DFT results

- rhombohedral LaNi$_{2}$In in R$\bar{3}$m, (10$\bar{1}$0) slab, d$_{slab}$ = 7.7 Å: BLYP (remark: doubtful: it includes the strain energy of another functional's geometry) E$_{surf}$ 0.7 J/m²